DFT results

Task: estimate the r2SCAN ΔSCF on r2SCAN+rVV10 geometries result for an F atom (bonded to Si of the surface) of reacted hexafluorobutadiene (split into C4F5 (on Si) and F (on Si)) on Si(100)-(2×1) with two H atoms per dimer, one at each end (adsorbate coverage of 0.85 per nm²) (remark: not checked against measurements; other products may be lower).
Answer: EB(F 1s) − EB(F 1s of gaseous C₄F₆, site bonded to C at 1.35 Å) -3.21 eV, initial-state part of the F 1s shift (relative to F bonded to C in gaseous C4F6, 1.35 Å from its heavy neighbour) -1.23 eV and final-state (screening) part of the F 1s shift (relative to F bonded to C in gaseous C4F6, 1.35 Å from its heavy neighbour) -1.98 eV